Simulation summary

formula, case, theory, remark, core-level O 1s binding-energy shift (relative to its element's mean in the defect-free film) [eV]
underdense amorphous InGaZnO4 of density 5.53 g/cm³, "O atom (neighbours Ga at 1.85 Å (which has 4 O), Zn at 2.03 Å (3 O), In at 2.07 Å (5 O); 3.57 Å from the defect) at an O vacancy holding one H (charge +1; as H on metal; the missing O was bonded to 3 In and 1 Zn; nearest metals In at 1.8 Å, In at 2.5 Å, In at 2.8 Å, In at 2.9 Å and Zn at 3.0 Å)", r2SCAN ΔSCF, "not checked against measurements; a learned potential made the glass; without the cell's charged background, about 0.2 eV higher per unit of positive charge", -0.21